compound  symmetry  case  theory  remark  result
Sc3RhGaAl2SnGe  Pm  -  PBEsol  -  density of states within about 0.4 eV of the Fermi energy 0.364 states/eV per atom
Nb2MnAu9  P4/mmm  -  HSE06  -  density of states within about 0.4 eV of the Fermi energy 0.419 states/eV per atom; near-EF spin polarization -17.70 %; max. atomic spin moment ms 4.662 μ_B
LiGa3  Pm-3m  -  HSE06  -  density of states within about 0.4 eV of the Fermi energy 0.244 states/eV per atom
Si9C7  P3m1  P = 2 GPa  LDA  -  density of states within about 0.4 eV of the Fermi energy 0.215 states/eV per atom
Mn3NP  Cmcm  nonmagnetic calculation  HSE12  -  density of states within about 0.4 eV of the Fermi energy 0.390 states/eV per atom; energy difference ΔE with respect to the ferromagnetically initialised state 2422 meV per Mn atom
Pt6Mn5Al  C2/m  -  r2SCAN  not the ground state  density of states within about 0.4 eV of the Fermi energy 0.457 states/eV per atom; near-EF spin polarization -17.09 %; max. atomic spin moment ms 4.107 μ_B
Co6HfZr2Si6  C2/m  +3.6% shear, axes [010] and [001]  PBEsol  -  density of states within about 0.4 eV of the Fermi energy 0.578 states/eV per atom; strain energy 7.600 meV atom⁻¹; shearing stress (τ) 5.145 GPa
Nb17O47  P2/m  -  LDA  -  density of states within about 0.4 eV of the Fermi energy 0.576 states/eV per atom
Ni12In2AlGa  I4/mmm  -2.4% biaxial strain in the (001) plane  r2SCAN  -  density of states within about 0.4 eV of the Fermi energy 0.693 states/eV per atom; near-EF spin polarization -47.99 %; max. atomic spin moment ms 0.406 μ_B
Hf4CoGa  P4/mcc  -  LDA  -  density of states within about 0.4 eV of the Fermi energy 1.179 states/eV per atom
Y2FeCoGe4  C2  under biaxial strain of +2.25% in the (001) plane, other dimensions fixed  r2SCAN  -  density of states within about 0.4 eV of the Fermi energy 0.699 states/eV per atom; strain energy 13.98 meV atom⁻¹; mean in-plane stress σ∥ (positive = tensile) 5.349 GPa
ZrPt4Se8Te2  P3m1  -  r2SCAN+D3(BJ)  -  density of states within about 0.4 eV of the Fermi energy 0.246 states/eV per atom; G_VRH 28.50 GPa; modulus of elasticity (Hill average) 70.32 GPa; second-order elastic constant C11 151.1 GPa; second-order elastic constant C12 44.92 GPa; second-order elastic constant C13 25.97 GPa
Ti2Co5NiAl4  I4/mmm  -  rev-vdW-DF2  -  density of states within about 0.4 eV of the Fermi energy 0.695 states/eV per atom
EuGaGe  P63/mmc  -  PBEsol  -  density of states within about 0.4 eV of the Fermi energy 2.085 states/eV per atom; near-EF spin polarization 85.86 %; max. atomic spin moment ms 6.535 μ_B
Ca2Y3TiO8  Cm  using the Ca2Y3LuO8 cell parameters  PBEsol  -  density of states within about 0.4 eV of the Fermi energy 0.197 states/eV per atom
La4AgZn2Al  C2/m  R-3m ordered phase  PBEsol  -  density of states within about 0.4 eV of the Fermi energy 0.925 states/eV per atom
Mn3Al2B2  Cmmm  ferromagnetically ordered  TASK  -  density of states within about 0.4 eV of the Fermi energy 0.463 states/eV per atom; near-EF spin polarization -26.40 %; max. atomic spin moment ms 3.149 μ_B
Ta5Fe  Cmmm  spins alternating (001) planes  r2SCAN  -  density of states within about 0.4 eV of the Fermi energy 1.014 states/eV per atom; max. atomic spin moment ms 1.445 μ_B; ΔE relative to the FM-initialized calculation 80.75 meV per Fe atom
SrPd4O8  R-3m  -  PBEsol  -  density of states within about 0.4 eV of the Fermi energy 0.798 states/eV per atom
Pt3AuBi8  R-3  -  BEEF-vdW  -  density of states within about 0.4 eV of the Fermi energy 0.419 states/eV per atom
In2AlSb3  Fmmm  -  PBEsol  doubtful: the cells may differ in a second way, such as a distortion that only some of them made, so their differences needn't come from the stated change  density of states within about 0.4 eV of the Fermi energy 0.551 states/eV per atom
WTiSSe3  C2/m  -  rev-vdW-DF2  -  density of states within about 0.4 eV of the Fermi energy 0.614 states/eV per atom
C12H12Cl4AgN2  P-1  using the C12H12Cl4CuN2 cell parameters  r2SCAN+D3(BJ)  doubtful: a missing or small moment may come from starting with too little spin, or none  density of states within about 0.4 eV of the Fermi energy 0.085 states/eV per atom
Pt10CoNi  P2/m  -  r2SCAN+rVV10  not the ground state  density of states within about 0.4 eV of the Fermi energy 0.892 states/eV per atom; near-EF spin polarization -20.08 %; max. atomic spin moment ms 2.403 μ_B
ordered Mg6ZnIn1.5Ga0.5  P-6  +3% isotropic strain within the (10-10) plane  rMS-RPBEl  -  density of states within about 0.4 eV of the Fermi energy 0.396 states/eV per atom
NiAgSn6  P-3  -  HSE06  -  density of states within about 0.4 eV of the Fermi energy 0.373 states/eV per atom
ordered Zr0.2Ti0.8Se2  P-3m1  using the ZrTi4S10 cell parameters  r2SCAN-L  -  density of states within about 0.4 eV of the Fermi energy 0.316 states/eV per atom
Zr8In4Cd3Ga  I4/mmm  -1.5% uniaxial strain along [001], other dimensions held  r2SCAN  -  density of states within about 0.4 eV of the Fermi energy 0.675 states/eV per atom; strain energy 2.314 meV atom⁻¹; applied uniaxial stress (σ > 0 for tension) -2.225 GPa
Ba2SrNb3O9  Cmmm  -  PBEsol  -  density of states within about 0.4 eV of the Fermi energy 0.241 states/eV per atom
HfNi6Ge6  P6/mmm  -  LDA  -  density of states within about 0.4 eV of the Fermi energy 0.588 states/eV per atom
C14H4Te12  P-1  at 1.5 GPa  LDA  -  density of states within about 0.4 eV of the Fermi energy 0.111 states/eV per atom
TaNb2Ni2Al7  Cm  -3% uniaxial deformation along [010]  r2SCAN  -  density of states within about 0.4 eV of the Fermi energy 0.557 states/eV per atom; strain energy 12.43 meV atom⁻¹; applied uniaxial stress (σ > 0 for tension) -9.198 GPa